Calculated properties

Crystal & Case & Theory & Remark & Result \\
\hline
α-quartz SiO$_{2}$(0001) with 9.7 Q2 silanols (OH groups) per nm² & etch step (*O)SiF3 + HF(g) + HF(g) → *OH + HF(g) + SiF4(g) (HF breaking the last Si-O back bond, with a second HF as the proton's relay; once the site has reacted with 1 HF), 1.44 nm² supercell & HSE06-D3(BJ)//r2SCAN+rVV10 & r2SCAN+rVV10 missed its lab check on barriers; a higher saddle may lie on the way; other bonds change too; the saddle covers only a later part of the step; the saddle covers only part of the step & reverse activation energy from an intermediate 0.59 eV \\
(2×1)-reconstructed Si$_{0.5}$Ge$_{0.5}$(100) surface with each dimer atom terminated by one chlorine atom & etch step (*Si)SiCl3 + HCl(g) → *SiH + SiCl4(g) (HCl breaking the last Si-Si back bond; once the site has reacted with 2 HCl), 1.22 nm² cell, at the silicon atom that initially has bonds of 2.04, 2.04 and 2.04 Å to chlorine and 2.38 Å to silicon and loses the 2.38 Å bond & HSE06-D3(BJ)//r2SCAN+rVV10 & r2SCAN+rVV10 missed its lab check on barriers; a higher saddle may lie on the way; a lower path may exist; includes the strain of a crowded layer; may include the relief of strain in an etched pit; one random arrangement of the alloy & backward activation energy E$_{a}$,b (adsorbed products as reference) 3.36 eV \\